First-principles data

According to PET-MAD-S 1.6 (machine-learned potential), K2Li4PSb (Pmm2, no. 25) has a B_0 of 22 GPa. At the LDA level, LaAu4In (F-43m) (remark: doubtful: it includes the strain energy of another functional's geometry) shows an E_form of -0.48 eV atom⁻¹.